First-principles data

Te₅S₃ in Pm3̄m, #221 | optB88-vdW (remark: doubtful: the cell and its end members may not have kept one structure) | enthalpy of mixing ΔH_mix with respect to pure Pm3̄m tellurium and Pm3̄m sulfur 19.78 meV atom⁻¹